Simulation summary

[mBJ+SOC] Pb4SSeTe2 in #25, (010) biaxial strain, ε∥ = +1.6%, ε⊥ = 0 (remark: doubtful): electron effective mass = 0.11 m₀
[PBE+D3(BJ)] Ga3In9Se6TeS5 in #157: electron effective mass = 0.11 m₀
[RPBE] SnZnMgGeO6 in #146: electron effective mass = 0.26 m₀
[WC] HfZnCu2Se4 in #82: electron effective mass = 0.51 m₀